Computed values

Formula, Symmetry, Functional, Remark, ΔH_mix relative to MoCo₃ (P63/mmc) and MoRh₃ (P63/mmc) [meV/atom]
Mo₂Co₅Rh, Amm2, HISS, doubtful: it includes the strain energy of another functional's geometry, -149.9